Ni2Pd5Cu (I4/mmm, tetragonal)
functional: r2SCAN + SOC
MCA constant: 0.12 MJ/m³
magnetic anisotropy energy (MAE): 0.041 meV per magnetic atom

Ni9Zn2Sb (P4/mmm, tetragonal)
functional: r2SCAN + SOC
MCA constant: 0.085 MJ/m³
magnetic anisotropy energy (MAE): 0.0092 meV per magnetic atom

OsBr2F2 (Cmmm, orthorhombic)
functional: r2SCAN + SOC
MCA constant: 2.53 MJ/m³
magnetic anisotropy energy (MAE): 1.6 meV per magnetic atom

Fe3Ni3Si2 (Pmmm, orthorhombic)
functional: r2SCAN + SOC
MCA constant: 0.0041 MJ/m³
magnetic anisotropy energy (MAE): 0.0007 meV per magnetic atom

VGaAsO (P4/nmm)
functional: r2SCAN + SOC
MCA constant: -0.18 MJ/m³
magnetic anisotropy energy (MAE): -0.079 meV per magnetic atom

Ni3Cu (Pmmn, orthorhombic)
functional: r2SCAN + SOC
MCA constant: 0.025 MJ/m³
magnetic anisotropy energy (MAE): 0.0023 meV per magnetic atom

Y2Fe3Ni (R-3m, rhombohedral)
functional: r2SCAN + SOC
MCA constant: 0.11 MJ/m³
magnetic anisotropy energy (MAE): 0.017 meV per magnetic atom
μ₀H_a: 0.38 T
magnetic hardness parameter √(K/(μ₀M_s²)): 0.50
BH_max limit: 111 kJ/m³

ScCo4Ge2 (P42/mnm)
functional: r2SCAN + SOC
MCA constant: 1.56 MJ/m³
magnetic anisotropy energy (MAE): 0.23 meV per magnetic atom
μ₀H_a: 5.0 T
magnetic hardness parameter √(K/(μ₀M_s²)): 1.79
BH_max limit: 122 kJ/m³

FePd3 (P63/mmc, hexagonal)
functional: r2SCAN + SOC
MCA constant: 0.15 MJ/m³
magnetic anisotropy energy (MAE): 0.055 meV per magnetic atom
μ₀H_a: 0.44 T
magnetic hardness parameter √(K/(μ₀M_s²)): 0.50
BH_max limit: 150 kJ/m³

ScFe2RuC (P4/mmm, tetragonal)
functional: r2SCAN + SOC
MCA constant: 0.41 MJ/m³
magnetic anisotropy energy (MAE): 0.079 meV per magnetic atom

Fe4NiRh3 (I4/mmm, tetragonal)
functional: r2SCAN + SOC
MCA constant: 0.33 MJ/m³
magnetic anisotropy energy (MAE): 0.043 meV per magnetic atom
μ₀H_a: 0.45 T
magnetic hardness parameter √(K/(μ₀M_s²)): 0.34
BH_max limit: 507 kJ/m³

TiCrGeC (P-3m1)
functional: r2SCAN + SOC
MCA constant: -0.17 MJ/m³
magnetic anisotropy energy (MAE): -0.053 meV per magnetic atom

Zr2Co2Ir2ZnIn (P-4m2, tetragonal)
functional: r2SCAN + SOC
MCA constant: -5.84 MJ/m³
magnetic anisotropy energy (MAE): -2.3 meV per magnetic atom

MnRhSn4 (I422, tetragonal)
functional: r2SCAN + SOC
MCA constant: -0.76 MJ/m³
magnetic anisotropy energy (MAE): -0.58 meV per magnetic atom

Co6Ge2B (Amm2, orthorhombic)
functional: r2SCAN + SOC
MCA constant: 0.41 MJ/m³
magnetic anisotropy energy (MAE): 0.041 meV per magnetic atom

ZrRhPt6 (P4/mmm, tetragonal)
functional: r2SCAN + SOC
MCA constant: 1.84 MJ/m³
magnetic anisotropy energy (MAE): 1.4 meV per magnetic atom